Computed values

## hexagonal AcRbS<sub>2</sub> (P6<sub>3</sub>/mmc)
LDA results
CBM effective mass: 0.63 m_0

## hexagonal AcRbTe<sub>2</sub> (P6<sub>3</sub>/mmc), cell parameters taken from CsAcTe<sub>2</sub>
r²SCAN results
min. optical phonon freq. at Γ (imag. as negative): 17.95 1/cm
average ε<sub>∞</sub>: 4.857
mean long-wavelength refractive index: 2.204
Δn (n<sub>e</sub> − n<sub>o</sub>): -0.251

## monoclinic ordered CdAs<sub>1.5</sub>P<sub>0.5</sub> (C2)
r²SCAN results
calculated E<sub>gap</sub>: 0.74 eV

## tetragonal MgKRbH<sub>4</sub> (I4mm), under an applied pressure of 5 GPa
PBEsol+D4 results
min. optical phonon freq. at Γ (imag. as negative): 109.9 1/cm
average ε<sub>∞</sub>: 3.522
mean long-wavelength refractive index: 1.877
Δn (n<sub>e</sub> − n<sub>o</sub>): -0.028

## Fe2Pt (Fd-3m)
PBEsol+DMFT results
maximum dynamically screened moment of a d shell in the paramagnetic state: 1.983 μ_B
instantaneous d-shell moment (maximum over sites): 2.449 μ_B

## Ca2GeSiN4 (I-4)
HSE06 results
calculated E<sub>gap</sub>: 5.07 eV

## L12 Cu<sub>3</sub>Pt
PET-OMAD-S (machine-learned potential) results
mean atomic volume: 12.3 Å³/atom

## ScLa2Ga3 (P4/mmm)
HSE06 results
min. optical phonon freq. at Γ (imag. as negative): 71.42 1/cm